Calculated properties

formula	space group	functional	remark	result
AlGaV	I4/mmm	r²SCAN	-	principal EFG component V_zz at the V site 1.79 ×10²¹ V/m²; asymmetry parameter η of the V EFG tensor 0.30; modulus of the vanadium nuclear quadrupole coupling e²Qq/h 2.25 MHz; highest ν_NQR(V) 0.478 MHz; principal EFG component V_zz at the Ga site -5.32 ×10²¹ V/m²; asymmetry parameter η of the Ga EFG tensor 0.00
In₃Ba₄Si	Pmm2	r²SCAN	-	5d-projected local density of states at the Fermi level per eV per barium atom 0.20; 5s-projected local density of states at the Fermi level per eV per indium atom 0.009; 5p-projected local density of states at the Fermi level per eV per indium atom 0.29; 3p-projected local density of states at the Fermi level per eV per silicon atom 0.068
C₂₀H₂₂Br₂N₂O₂	P1̄	r2SCAN+rVV10	-	modulus of rigidity (G) 5.1 GPa; Young's modulus of elasticity 13.8 GPa; negative ratio of transverse to axial strain 0.34; calculated density 1.72 g/cm^3; bulk modulus −V(∂P/∂V) 13.3 GPa; universal anisotropy index A^U 3.4
La4Ga2P	C2/m	r²SCAN	-	E_form -0.87 eV atom⁻¹
stannite HgCu₂GeS₄	-	r²SCAN	-	modulus of the germanium nuclear quadrupole coupling e²Qq/h 5.13 MHz; highest ν_NQR(Ge) 0.855 MHz; principal EFG component V_zz at the S site 11.1 ×10²¹ V/m²; asymmetry parameter η of the S EFG tensor 0.51; modulus of the sulfur nuclear quadrupole coupling e²Qq/h 18.6 MHz; highest ν_NQR(S) 9.69 MHz
NiCu₂RbCl₈	P3̄	r2SCAN+U+rVV10	-	μ_Cu 0.59 μB; μ_Ni -1.53 μB
Ru₂MnRbO₈	P1̄	r²SCAN	-	Rb 4p orbital occupancy per atom 6.0; occupied Rb 4p band center relative to the valence band maximum -10.16 eV; Mn 3d orbital occupancy per atom 4.9; occupied Mn 3d band center relative to the valence band maximum -3.46 eV; Ru 4d orbital occupancy per atom 5.5; occupied Ru 4d band center relative to the valence band maximum -5.76 eV
Rh₃Zr₃Hf₂	Immm	r²SCAN	-	average QTAIM charge of Hf 0.50 e; average QTAIM charge of Zr 1.39 e; average QTAIM charge of Rh -1.72 e
RbCoRhS3	P21/m	r²SCAN	With all its spins parallel, the crystal lies 53 meV per spin above this order in r2SCAN, which is far more than in the model. So its spins don't follow the model, and none of these values can be relied on	⟨μ_spin(Co)⟩ including induced moments 2.7 μB
RhFeV₄	P4/mmm	r²SCAN	-	reflectance dip wavelength 400 nm; R at the reflectance dip 57 %
Pb₂TlCs₂F₇	C2/m	r²SCAN	-	hole effective mass m_h* at 8° from [100] 0.92 m₀; effective mass of holes in the b direction 1.0 m₀; effective hole mass along a direction tilted 8° from the normal to the a–b plane 2.9 m₀
CaRhSb2	R3m	r2SCAN+rVV10	-	E_form -0.71 eV atom⁻¹
InAu₃Mg	P2₁/m	r²SCAN	-	mean atomic volume 20.3 Å3/atom
SrMgIn2	Pnma	r²SCAN	-	imaginary part of the interband dielectric function at 3 eV 12; imaginary part of the interband dielectric function at 5 eV 2.9
CoCaSi₃	I4mm	r²SCAN	-	modulus of the cobalt nuclear quadrupole coupling e²Qq/h 12.4 MHz; highest ν_NQR(Co) 2.65 MHz
ZrMgSc₂	P4/mmm	r²SCAN	metallic, and in good metals electrons carry most of the heat	Wiedemann–Franz electronic thermal conductivity at 300 K 13 W m⁻¹ K⁻¹; B/G 1.82; longitudinal sound velocity v_L 5.36 km/s; transverse sound velocity 3.02 km/s; average elastic wave velocity v_m 3.36 km/s; Debye temperature 348 K; minimal lattice thermal conductivity (k_min) 0.77 W m⁻¹ K⁻¹